Calculated properties

AgNi2Ga (P4/mmm)
functional: optB88-vdW
density of states within about 0.2 eV of the Fermi level: 0.314 states/eV per atom